Calculated properties

LAK on r²SCAN geometries run on InGaZnO4 quenched into the amorphous state at 3 K ps⁻¹, O atom (bonded to 1 Ga and 3 Zn; 2.92 Å from the defect) at interstitial H (charge +1; as a hydroxyl; nearest metals Ga at 2.5 Å, Zn at 2.7 Å, Zn at 2.7 Å, In at 2.8 Å and Zn at 2.8 Å) (remark: such values missed their lab check; a learned potential made the glass) finished: ¹⁷O quadrupolar coupling constant C_Q = 2.49 MHz